orthorhombic ReS₆Se₂Ta₃ in Imm2, No. 44 (+1.5% biaxial strain parallel to (010)) was studied in r2SCAN+D3(BJ), where its average volume per atom equals 20 Å^3/atom. Within PBEsol, CoNbO3 in R-3 (remark: not the ground state) is found to have an average volume per atom of 11 Å^3/atom.